DFT results

| compound | symmetry | case | theory | nuclear quadrupole coupling constant of ¹⁷O [MHz] | spin density integrated over the atom's Voronoi cell [electrons] |
|---|---|---|---|---|---|
| monoclinic HfO2 | - | Si–Nb defect pair (SiHf–NbHf), charge 0, spin 1/2, about C1 symmetry, nucleus: O with 3 Hf at 2.11 to 2.24 Å and 1 Nb at 2.21 Å, 2.21 Å from the atom with the most spin | r²SCAN on HSE06 geometries | -1.17 | 0.033 |
| monoclinic ZrO2 | P21/c | Mo on Zr's site, charge +1, spin 1/2, about C1 symmetry, nucleus: O with 1 Mo at 2.03 Å and 3 Zr at 2.20 to 2.33 Å, 2.03 Å from the atom with the most spin | r²SCAN on HSE06 geometries | -2.64 | 0.017 |
| hafnon (HfSiO4) | - | Si–P defect pair (SiHf–PSi), charge 0, spin 1/2, about C1 symmetry, nucleus: O with 2 Si at 1.66 to 1.77 Å and 1 Hf at 2.29 Å, 1.77 Å from the atom with the most spin | r²SCAN on HSE06 geometries | -4.88 | 0.052 |